cubic yttria (Ia$\bar{3}$, no. 206) was studied in r2SCANh, where its magnetic moment equals 0.0 μB per atom.
Within r²SCAN, Sr3BiO5 (P21/c) is found to have a magnetic moment of 0.0 μB per atom.
Within r2SCAN+rVV10, hexagonal NbPd$_3$Te$_3$ (P6$_3$/mcm, no. 193) is found to have a magnetic moment of 0.0 μB per atom.
Within r2SCAN+rVV10, GdFeO3-type barium zirconium sulfide is found to have a magnetic moment of 0.0 μB per atom.